Calculated properties

At the r2SCAN meta-GGA level, an In atom occupying a Sn lattice site (InSn) in Sn2Cd3MgO8 [Imm2] (1 in 4) (remark: doubtful) shows a net magnetic moment of the simulation cell (spin only) of 1 μB.
According to r2SCAN meta-GGA, Ga substituting for Si in ZnSiO3 [Ibam] (1 in 8) has a net magnetic moment of the simulation cell (spin only) of 1 μB and a largest atomic spin magnetic moment of 0.374 μB.
At the r2SCAN+rVV10 level, neutral Al on the Fe site (AlFe) in AlFeF6 [P-31c] (48-atom cell) shows a net magnetic moment of the simulation cell (spin only) of 25 μB and a largest atomic spin magnetic moment of 4.208 μB.
According to rVV10, an As atom occupying a Se lattice site (AsSe) (site 1 of 2) in Mo2S3Se [R3m] (1 in 6) (remark: doubtful: it relaxed to a cell whose proportions differ from the given one's by over 8%) has a net magnetic moment of the simulation cell (spin only) of 0.252 μB and a largest atomic spin magnetic moment of 0.046 μB.
At the r2SCAN+D4 level, a neutral vacant C site (VC) in AgNCO [P2_1/m] (32-atom cell) shows a net magnetic moment of the simulation cell (spin only) of 2 μB and a largest atomic spin magnetic moment of 0.488 μB.
According to AK13, CoLi17O18 [C2] (middle pair) has a net magnetic moment of the simulation cell (spin only) of 4.001 μB and a largest atomic spin magnetic moment of 1.112 μB.
According to DFT-LDA, a neutral vacant Al site (VAl) (next to 1 As and 3 P) in Al2In2P3As [P3m1] (32-atom cell) (remark: doubtful: the moment doesn't fit the electron count, so bands are partly filled on this k-mesh) has a net magnetic moment of the simulation cell (spin only) of 1.338 μB and a largest atomic spin magnetic moment of 0.306 μB.
According to optB88-vdW, Cu substituting for Zn in LiNbO3-type ZnTiO3 [R3c] (1 in 8) has a net magnetic moment of the simulation cell (spin only) of 0.999 μB and a largest atomic spin magnetic moment of 0.579 μB.
According to TM, a neutral vacant Al site (VAl) in AlGaS2Se [Cm] (30-atom cell) (remark: doubtful) has a net magnetic moment of the simulation cell (spin only) of 1 μB.
According to vdW-DF-C09, a neutral vacant K site (VK) (site 2 of 2) in Cu2K4AsSb [Amm2] (32-atom cell) (remark: doubtful) has a net magnetic moment of the simulation cell (spin only) of 0.005 μB and a largest atomic spin magnetic moment of 0.001 μB.
According to MS0, a Zn atom occupying a Pb lattice site (ZnPb) in pyrite-type lead dioxide [Pa-3] (12.5% Zn) has a net magnetic moment of the simulation cell (spin only) of 2.074 μB and a largest atomic spin magnetic moment of 0.243 μB.
According to vdW-DF-cx, a Bi atom occupying a Pt lattice site (BiPt) (site 2 of 2) in Pt3HfS8 [C2/m] (1 in 9) (remark: doubtful) has a net magnetic moment of the simulation cell (spin only) of 0.001 μB and a largest atomic spin magnetic moment of 0.000 μB.
At the r2SCAN+rVV10 level, a P atom occupying an O lattice site (PO) (3-fold site) in NiBaSe2O8 [R-3] (1 in 32) shows a net magnetic moment of the simulation cell (spin only) of 7 μB and a largest atomic spin magnetic moment of 1.704 μB.
At the DFT-LDA level, Zn substituting for Li in antifluorite Li2S [Fm-3m] (1 in 32) (remark: doubtful) shows a net magnetic moment of the simulation cell (spin only) of 0.000 μB and a largest atomic spin magnetic moment of 0.000 μB.
At the DFT (PBEsol) level, a neutral vacant Si site (VSi) (site 1 of 5) in GeSi5 [Cc] (72-atom cell) (remark: doubtful: a label or description may not fit the structure that was computed) shows a net magnetic moment of the simulation cell (spin only) of 0.500 μB and a largest atomic spin magnetic moment of 0.084 μB.
At the PBE0 level, a neutral native As interstitial (As_i) in Sr2As [I4/mmm] (30-atom cell) (remark: doubtful) shows a net magnetic moment of the simulation cell (spin only) of 0.500 μB and a largest atomic spin magnetic moment of 0.040 μB.
At the CAM-B3LYP level, a neutral Cd vacancy (site 2 of 6) in Cd3ZnS4 [Pm] (32-atom cell) (remark: doubtful) shows a net magnetic moment of the simulation cell (spin only) of 2 μB.
According to DFT (PBEsol), an Y atom occupying a Ba lattice site (YBa) in CoBaNaH6 [F-43m] (1 in 4) (remark: doubtful: the moment doesn't fit the electron count, so bands are partly filled on this k-mesh) has a net magnetic moment of the simulation cell (spin only) of 0.552 μB and a largest atomic spin magnetic moment of 0.081 μB.
According to BEEF-vdW, a Zn atom occupying an Ag lattice site (ZnAg) in a sheet of HfAg2Cl6 (1 in 8) has a net magnetic moment of the simulation cell (spin only) of 1 μB and a largest atomic spin magnetic moment of 0.171 μB.
According to r2SCAN meta-GGA, a neutral Cu-on-S antisite in a sheet of Cu2CrS4 (28-atom cell) has a net magnetic moment of the simulation cell (spin only) of 1 μB and a largest atomic spin magnetic moment of 0.828 μB.
At the PBEsol+D3(BJ) level, a Si atom occupying a Zn lattice site (SiZn) in chalcopyrite zinc tin antimonide (1 in 8) (remark: doubtful) shows a net magnetic moment of the simulation cell (spin only) of 0.471 μB and a largest atomic spin magnetic moment of 0.030 μB.
At the DFT (PBEsol) level, a neutral vacant Ge site (VGe) (4-fold site) in Fe2Ge3 [P-4c2] (40-atom cell) shows a net magnetic moment of the simulation cell (spin only) of 3.926 μB and a largest atomic spin magnetic moment of 1.694 μB.
At the r2SCAN meta-GGA level, a Zn atom occupying a Li lattice site (ZnLi) (10-fold site) in Li4OBr2 [I4/mmm] (1 in 36) shows a net magnetic moment of the simulation cell (spin only) of 1 μB and a largest atomic spin magnetic moment of 0.191 μB.
At the HSE12 level, Lu substituting for Ba in BaTiO3 [Amm2] (25% Lu) (remark: doubtful) shows a net magnetic moment of the simulation cell (spin only) of 0.250 μB and a largest atomic spin magnetic moment of 0.075 μB.
According to r2SCAN meta-GGA, a Co atom occupying a Pt lattice site (CoPt) (site 2 of 2) in Pt3Fe [P4/mmm] (1 in 24) (remark: doubtful) has a net magnetic moment of the simulation cell (spin only) of 2.68 μB.
According to DFT (PBEsol), a Gd atom occupying a Ba lattice site (GdBa) in cubic barium stannate (12.5% Gd) (remark: doubtful) has a net magnetic moment of the simulation cell (spin only) of 6.915 μB and a largest atomic spin magnetic moment of 6.887 μB.
At the TASK level, Mn substituting for Zn in kesterite Cu2ZnGeS4 [I-4] (1 in 5) shows a net magnetic moment of the simulation cell (spin only) of 5.003 μB and a largest atomic spin magnetic moment of 4.436 μB.
According to r2SCAN meta-GGA, an In atom occupying a Pd lattice site (InPd) in PdLa2BaO5 [P4/mbm] (1 in 4) has a net magnetic moment of the simulation cell (spin only) of 1 μB and a largest atomic spin magnetic moment of 0.674 μB.
According to DFT (PBEsol), a Tl atom occupying a Cd lattice site (TlCd) (site 1 of 2) in Zn5Cd2Te7 [R3m] (1 in 6) (remark: doubtful) has a net magnetic moment of the simulation cell (spin only) of 0.333 μB and a largest atomic spin magnetic moment of 0.057 μB.
According to DFT (PBEsol), a Ru atom occupying a Si lattice site (RuSi) in tribarium silicate (Ba3SiO5) [I4/mcm] (1 in 4) has a net magnetic moment of the simulation cell (spin only) of 2 μB.
According to HSE06 hybrid DFT, a neutral vacant Te site (VTe) (site 2 of 2) in Co3Te4 [R-3m] (28-atom cell) has a net magnetic moment of the simulation cell (spin only) of 15.19 μB and a largest atomic spin magnetic moment of 2.150 μB.
According to r2SCAN meta-GGA, a neutral vacant S site (VS) in Sn2Mn3S2 [R-3m] (28-atom cell) (remark: doubtful: the moment doesn't fit the electron count, so bands are partly filled on this k-mesh) has a net magnetic moment of the simulation cell (spin only) of 27.38 μB and a largest atomic spin magnetic moment of 2.854 μB.